TaTi3Zn2Si2 (No. 63) by PBE (remark: doubtful: it includes the strain energy of another functional's geometry) => ΔHf -0.35 eV atom⁻¹
Rb2CsScF6 (No. 87), (110)-plane biaxial strain: +2.4% by LAK (remark: doubtful) => reciprocal of the direction-averaged inverse hole effective mass 3.448 m0
HfZr2TiO8 (No. 21) by PBEsol => lowest zone-centre optic mode frequency (negative when imaginary) 93.47 1/cm, average high-frequency dielectric constant 4.872, long-wavelength refractive index n∞ averaged over polarisation directions 2.207
HfSn2SiO8 (No. 65), (001)-plane biaxial strain: -1.5% by PBE => volume per atom 11.3 Å³ per atom
BaLaC12 (No. 123) by rev-vdW-DF2 => computed bandgap energy 0.00 eV
EuSrHfSnO6 (No. 216) by PET-OMat-S (machine-learned potential) => volume per atom 14.0 Å³ per atom
MnRuAs (No. 189), (0001)-plane biaxial strain: +3% by PBE => DOS within ~0.2 eV of EF 0.581 states/eV per atom, spin polarization near the Fermi level -71.11 %, largest on-site spin moment 3.558 Bohr magnetons
CdZnTe2 (P-4m2), -3% biaxial strain in the (001) plane, other dimensions held by PBE => mean NN distance 2.680 Å, shortest Cd–neighbor distance in the first coordination shell 2.796 Å, largest Cd–ligand distance in the first coordination shell 2.796 Å
Pb2TeS (Cm) by LDA => computed bandgap energy 0.49 eV
SrAlSi (P-6m2) by PET-OMat-S (machine-learned potential) => volume per atom 24.9 Å³ per atom
CaI2 (Pnnm) by PBE0 => computed bandgap energy 5.27 eV [measured: CaI2 (P-3m1): band gap = 6.0 eV]
cubic SrZrO3 (Pm-3m) by PBEsol => density ρ 5.347 g/cm³, mean NN distance 2.236 Å, a 4.130 Å, mean distance between the strontium site and the 12 closest atoms 2.920 Å [measured: density = 5.48 g/cm³ (cubic perovskite, pycnometry), a = 4.154 Å (cubic perovskite)]